Calculated properties

Calculations on gamma-MoC (-1% [0001] uniaxial strain) with MACE-MPA-0 (machine-learned potential) (remark: without LO-TO splitting) yield an ω_max(Γ) of 509 cm-1.
With PET-MAD-S 1.6 (machine-learned potential), we obtain for SnCSi2O8 (Imm2, no. 44) (at 5 GPa) a mean atomic volume of 8.7 Å³/atom.